First-principles data

r2SCAN molecular dynamics predicts that the W recoil in tungsten diselenide (WSe2) (2H stacking, PKA with 6 bonded Se, 150-atom cell, 0 K, lattice from r2SCAN+rVV10, launched along [-1 0.52 0.48 0.11] (36° from a bonded neighbour), path 0.9 Å from the W atom 3.2 Å in front, one trajectory with 51.4 eV recoil energy) has a time of maximum potential energy of 194.5 fs, a PKA displacement at the potential energy maximum of 3.81 angstrom, a minimum Se–Se distance reached in the cell of 1.95 angstrom, a shortest Se-W interatomic distance in the supercell during the trajectory of 1.87 angstrom and a minimum W–W distance reached in the cell of 1.70 angstrom. r2SCAN molecular dynamics gives the Al recoil in aluminum arsenide (AlAs) (space group F-43m) (144-atom simulation box at 0 K, one trajectory at recoil energy 11.9 eV, 4 bonded As neighbours, knock-on direction tilted approx. 3° from [110] and 38° from the direction towards one of them, Al atom 4.0 Å forward along the recoil axis and 0.2 Å off it) a time of maximum potential energy of 140.0 fs, a PKA displacement at the potential energy maximum of 4.65 angstrom, a minimum Al–Al distance reached in the cell of 2.42 angstrom, a shortest Al-As interatomic distance in the supercell during the trajectory of 1.86 angstrom and a minimum As–As distance reached in the cell of 2.99 angstrom.